Calculated properties

According to r2SCAN+rVV10, bilayer WSSe in AbA/AbA stacking with the S planes facing (bottom layer Se-W-S, top layer S-W-Se, read upward) (vertical pressure Pz = 2 GPa, site labels in bottom-up order, uppercase anions) (remark: not checked against measurements) has a GSFE (enthalpy) w.r.t. AbA BcB stacking of 137.87 meV per unit cell and a vertical separation between the closest atomic planes of neighboring layers of 3.458 Å.